crystal & space group & system & theory & remark & result \\
\hline
Cu1 Ni1 O4 & - & two-dimensional crystal, +3% biaxial strain in its plane & PBE+U & - & maximum local spin moment 0.612 Bohr magnetons \\
Ge1 S2 Sc2 Te2 & Imm2, orthorhombic & - & DFT-HSE06 & - & computed energy gap 0.79 eV \\
Ba2AlNbO6 (barium aluminum niobate) & P4/mmm, tetragonal & - & DFT-PBE & - & E_form -2.86 eV/atom \\
Hf1 O8 Zr3 & P-4m2, tetragonal & -1% uniaxial strain along [110] & HSE06@PBE & - & computed minimum direct band gap 6.199 eV \\
Pb2ZrTiO6 (PZT 50/50) & I4mm, tetragonal & +1% uniaxial strain along [100] & BLYP & - & computed minimum direct band gap 2.702 eV \\
FeB-type TiSi & Pnma & - & PET-OMat-S (machine-learned potential) & - & V/N 14.9 Å^3/atom \\
Cd1 S2 Zn1 & P3m1, trigonal & - & DFT-PBEsol & doubtful & total (electronic + ionic) dielectric constant 9.5 \\
Hf1 S7 Se1 Sn3 & Pm, monoclinic & +1% uniaxial strain along [100] & PBE+D3(BJ) & - & V/N 22.9 Å^3/atom \\
GaSe (gallium selenide) & - & two-dimensional crystal & DFT-PBEsol & without LO-TO splitting & highest Γ-point phonon frequency 312 cm⁻¹ \\
Ga3 Li1 & Pm-3m, cubic & -2.4% biaxial strain in the (111) plane & DFT-PBE & - & lattice constant a 4.048 Å; crystal density 5.416 g/cm3; average distance from each atom to its closest neighbor 2.817 Å; minimum distance from Li to its nearest neighbors 2.817 Å; distance from Li to its farthest first-shell neighbor 2.907 Å; out-of-plane strain normal to (111) 2.242 % \\
SiO2 (silica) & Pccn, orthorhombic & +0.8% biaxial strain in the (100) plane & DFT-PBEsol & - & distance from Si to its farthest first-shell neighbor 1.629 Å; out-of-plane strain normal to (100) -0.744 % \\
Hg4 S2 Se1 Te1 & P3m1, trigonal & on the lattice of Cd4S2SeTe & DFT-PBEsol & - & average distance from each atom to its closest neighbor 2.572 Å; average of the 4 shortest interatomic distances from the Hg site 2.622 Å \\
zinc-blende ZnSe & F-43m & -1% biaxial strain in the (001) plane & DFT-PBEsol & - & lowest q = 0 optical phonon frequency ν_opt (minus sign if imaginary) 211.6 cm⁻¹ \\
Al1 B2 Ga1 N4 & P-6m2, hexagonal & at 4 GPa & PBE+D3(BJ) & - & volumetric change -9.332 % \\
TaNbO5 & P2/m & -0.75% uniaxial strain along [010] & DFT-PBEsol & - & lattice constant a 5.647 Å; b lattice parameter 3.532 Å; c 12.00 Å; crystal density 4.911 g/cm3; average distance from each atom to its closest neighbor 1.856 Å; minimum distance from O to its nearest neighbors 1.805 Å \\
In1 N4 Y3 & Cmmm, orthorhombic & - & PW91 & doubtful: it includes the strain energy of another functional's geometry & E_form -1.23 eV/atom \\